Calculated properties

monoclinic Hf5 In1 Pt4 in C2/m; vdW-DF2 (remark: doubtful: it includes the strain energy of another functional's geometry); E_f -0.70 eV/atom
tetragonal Ge1 Mg2 Sb4 Si1 in I4̄; r2SCAN+D3(BJ)-ATM; E_f -0.11 eV/atom
AlY2LuO6 in P3m1; PBEsol; E_f -3.26 eV/atom
orthorhombic Ga1 Li1 Mg1 O3 in Imm2; MACE-MPA-0+D3(BJ) (machine-learned potential); E_f -2.45 eV/atom
orthorhombic Nb1 Si6 W2 in Fmmm; PET-OMAD-S (machine-learned potential); E_f -0.49 eV/atom
orthorhombic Au1 Cu2 Pd6 Zn3 in Cmmm; r2SCAN; E_f -0.39 eV/atom
monoclinic Pb1 Se6 Sn5 in C2/m; SG4; E_f -0.47 eV/atom
tetragonal Au3 Ca1 Sc2 in P4/mmm; PBEsol; E_f -0.81 eV/atom
rhombohedral Cd1 N1 Se3 in R3̄; vdW-DF-cx (remark: doubtful: it includes the strain energy of another functional's geometry); E_f 0.19 eV/atom
HfTeH2 in Pmn21; PBEsol; E_f -0.60 eV/atom
tetragonal Cu1 K1 Li4 O2 Se1 in P4/mmm; HSE06; E_f -1.27 eV/atom
rhombohedral N1 Sn1 Ti2 in R3̄m; LDA (remark: doubtful: it includes the strain energy of another functional's geometry); E_f -1.30 eV/atom
Hf2Zr2GeSi in C2; PET-MAD-S 1.6 (machine-learned potential); E_f -0.78 eV/atom
hexagonal Hf1 N3 V2 in P6̄m2; MS2; E_f -1.27 eV/atom
monoclinic Cd1 Pb2 S2 Se1 in C2/c; LDA (remark: doubtful: it includes the strain energy of another functional's geometry); E_f -0.60 eV/atom
tetragonal Ag1 Pd1 Pt1 Si1 in P4mm; r2SCAN+SOC (remark: doubtful: it includes the strain energy of another functional's geometry); E_f -0.37 eV/atom
orthorhombic Ag2 S1 Si1 Te2 in Cmc2₁; PET-OMat-S (machine-learned potential); E_f -0.14 eV/atom
Ag2HgGeSe4 in I-42m; AM05; E_f -0.07 eV/atom
orthorhombic Al1 As1 In1 P1 in Pmc2₁; r2SCAN; E_f -0.52 eV/atom
tetragonal Lu1 Mn1 N1 O1 in P4/mmm; vdW-DF2 (remark: not the ground state; doubtful: it includes the strain energy of another functional's geometry); E_f -1.93 eV/atom
orthorhombic Pb3 S4 Sn1 in Amm2; MACE-MPA-0 (machine-learned potential); E_f -0.49 eV/atom
tetragonal La1 Na1 O1 Se1 in P4/nmm; r2SCAN+D3(BJ)-ATM; E_f -2.58 eV/atom
orthorhombic Au4 In1 Lu1 in Cmmm; PET-OMat-S (machine-learned potential); E_f -0.55 eV/atom
tetragonal Ag2 Cu1 Sb1 Te4 in I4̄2m; r2SCAN+SOC; E_f -0.05 eV/atom